Simulation summary

rev-vdW-DF2 gives a substitutional Sn impurity at the Al site in AlGaNiRu (Pmmm) (1 in 8) a density of electronic states g(E) within roughly 0.4 eV on either side of the Fermi level of 0.379 states/eV per atom.

DFT-PBEsol predicts that a substitutional C impurity at the N site (next to 1 Hf, 4 Nb and 1 Ti) in HfN4NbTi2 (P4mm) (1 in 16) has a density of electronic states g(E) within roughly 0.4 eV on either side of the Fermi level of 0.406 states/eV per atom.

r2SCAN+D3(BJ)-ATM gives a neutral Cu vacancy (next to 10 Cu and 2 Zn) in Cu7Zn (Fm-3m) (32-atom cell) a density of electronic states g(E) within roughly 0.4 eV on either side of the Fermi level of 0.289 states/eV per atom.

DFT-PBEsol gives a neutral In interstitial in Mg12PtIn3 (P4/mmm) (32-atom cell) a density of electronic states g(E) within roughly 0.4 eV on either side of the Fermi level of 0.397 states/eV per atom.

r2SCAN+rVV10 predicts that IrMnNiV (Pmmm) (remark: doubtful) has a density of electronic states g(E) within roughly 0.4 eV on either side of the Fermi level of 0.775 states/eV per atom, a spin polarization near EF of -31.74 % and a maximum local spin moment of 3.358 μB.

optB88-vdW gives Sn substituting for P (8-fold site) in WP2 (C2/m) (1 in 24) a density of electronic states g(E) within roughly 0.4 eV on either side of the Fermi level of 0.344 states/eV per atom.

HISS gives Ag6Ca3SiSn5 (Fmm2) a density of electronic states g(E) within roughly 0.4 eV on either side of the Fermi level of 0.286 states/eV per atom.

HSE03 gives Co6FeP4 (P-6m2) (remark: not the ground state) a density of electronic states g(E) within roughly 0.4 eV on either side of the Fermi level of 0.232 states/eV per atom, a spin polarization near EF of 14.46 % and a maximum local spin moment of 3.263 μB.

DFT-HSE06 predicts that GeY2Zn (C2/m) has a density of electronic states g(E) within roughly 0.4 eV on either side of the Fermi level of 0.406 states/eV per atom.

DFT-HSE06 predicts that RhSi2 (C2/m) has a density of electronic states g(E) within roughly 0.4 eV on either side of the Fermi level of 0.194 states/eV per atom.

HSE06+D3(BJ) predicts that PtTa2S4Se2 (C2/m) has a density of electronic states g(E) within roughly 0.4 eV on either side of the Fermi level of 0.107 states/eV per atom.

vdW-DF-cx gives a neutral Mn vacancy in Mn2Al5 (R-3m) (28-atom cell) a density of electronic states g(E) within roughly 0.4 eV on either side of the Fermi level of 0.458 states/eV per atom.

vdW-DF-cx predicts that a neutral missing Y atom (next to 3 Bi and 3 P) in Bi2PY3 (P-3m1) (24-atom cell) has a density of electronic states g(E) within roughly 0.4 eV on either side of the Fermi level of 0.375 states/eV per atom.

r2SCAN+D3(BJ)-ATM gives a neutral As self-interstitial in AsPdRu (F-43m) (48-atom cell) a density of electronic states g(E) within roughly 0.4 eV on either side of the Fermi level of 0.377 states/eV per atom.

HISS predicts that titanium trialuminide (TiAl3) (I4/mmm) has a density of electronic states g(E) within roughly 0.4 eV on either side of the Fermi level of 0.267 states/eV per atom.

DFT-r2SCAN gives a substitutional Ga impurity at the Ge site (site 2 of 4) in Ge5Sn (C2221) (1 in 20) a density of electronic states g(E) within roughly 0.4 eV on either side of the Fermi level of 0.147 states/eV per atom.

DFT-HSE06 gives AgGa6Sn (P4/mmm) a density of electronic states g(E) within roughly 0.4 eV on either side of the Fermi level of 0.348 states/eV per atom.

r2SCAN+SOC gives a neutral Bi-on-Pd antisite in Bi8Pd3Pt (R-3) (24-atom cell) a density of electronic states g(E) within roughly 0.4 eV on either side of the Fermi level of 0.443 states/eV per atom.

DFT-PBEsol predicts that a neutral Al-on-Nb antisite (site 2 of 5) in Al3Nb12Sn (Pmmm) (32-atom cell) has a density of electronic states g(E) within roughly 0.4 eV on either side of the Fermi level of 1.036 states/eV per atom.

DFT-r2SCAN gives a neutral missing Sc atom in Pd2Sc3Zn3 (P-62m) (24-atom cell) a density of electronic states g(E) within roughly 0.4 eV on either side of the Fermi level of 0.607 states/eV per atom.

HSEsol gives a substitutional B impurity at the C site in C2OTi6 (P42/mnm) (25% B) a density of electronic states g(E) within roughly 0.4 eV on either side of the Fermi level of 0.398 states/eV per atom.

GAM predicts that a substitutional Ir impurity at the Nb site (6-fold site) in Nb3Si2 (P4/mbm) (1 in 18) has a density of electronic states g(E) within roughly 0.4 eV on either side of the Fermi level of 0.561 states/eV per atom.

AM05 gives rock-salt ZrN (Fm-3m) a density of electronic states g(E) within roughly 0.4 eV on either side of the Fermi level of 0.325 states/eV per atom.

optB88-vdW predicts that La substituting for Ba (14-fold site) in Ba4SrInAl5 (P-6m2) (1 in 12) has a density of electronic states g(E) within roughly 0.4 eV on either side of the Fermi level of 0.647 states/eV per atom.